formula  space group  system  functional  remark  result
Y$_{6}$Ge$_{2}$As$_{3}$Se  P$\bar{1}$  neutral B at an interstitial site, 36 atoms/cell  r²SCAN+SOC  -  density of states within about 0.4 eV of the Fermi level 0.227 states/eV per atom
Ge$_{5}$Si$_{4}$C  Imm2  neutral missing Si atom (site 2 of 4), 50 atoms/cell  LDA  -  density of states within about 0.4 eV of the Fermi level 0.111 states/eV per atom
FeAl  Pm-3m  Pt substituting for Al, 1 in 16  PBEsol  -  density of states within about 0.4 eV of the Fermi level 1.183 states/eV per atom; spin polarisation near the Fermi level -47.93 %; largest spin moment on one atom 0.831 μB
Ni4Au3In2  C2/m  -  HSEsol  -  density of states within about 0.4 eV of the Fermi level 0.321 states/eV per atom
SnSTe  C2  -  MS-PBEl  -  density of states within about 0.4 eV of the Fermi level 0.270 states/eV per atom
Pd9GaSn2  I4mm  neutral Sn vacancy (site 2 of 2), 24-atom cell  r2SCAN  -  density of states within about 0.4 eV of the Fermi level 0.661 states/eV per atom
NbCo$_{7}$  Fm$\bar{3}$m  neutral missing Nb atom, 32 atoms/cell  r2SCAN  -  density of states within about 0.4 eV of the Fermi level 0.791 states/eV per atom; spin polarisation near the Fermi level -60.16 %; net spin moment of the cell 43 μB; largest spin moment on one atom 2.063 μB
ZrS  P4/nmm  Na substituting for Zr, 1 in 16  r2SCAN  -  density of states within about 0.4 eV of the Fermi level 0.516 states/eV per atom
YZr$_{2}$Ga$_{9}$  P4/mmm  -  LDA  doubtful  density of states within about 0.4 eV of the Fermi level 0.381 states/eV per atom
LaYOs$_{4}$  F$\bar{4}$3m  Zr-on-Y substitution, 1/4 substitution  PBEsol  -  density of states within about 0.4 eV of the Fermi level 1.051 states/eV per atom
FeZnSnO4  Imma  neutral Fe-on-Sn antisite, 28-atom cell  r²SCAN+rVV10  -  density of states within about 0.4 eV of the Fermi level 0.185 states/eV per atom; spin polarisation near the Fermi level -96.47 %; net spin moment of the cell 22.02 μB; largest spin moment on one atom 3.779 μB
Au$_{3}$Ag$_{7}$In$_{2}$  P3m1  Li-on-Ag substitution (site 1 of 7), 1/28 substitution  PBEsol  -  density of states within about 0.4 eV of the Fermi level 0.318 states/eV per atom